Ni3Si [No. 221], S bound to the Si vacancy, S coordinated by 12 Ni
functional: r2SCAN meta-GGA
remark: not checked against measurements; the small cell strains the interstitial, raising its energy
binding energy of interstitial S to the vacancy (positive if they attract, without zero-point energy): 5.46 eV
binding energy of interstitial S to the vacancy (positive if they attract, with zero-point energy): 5.51 eV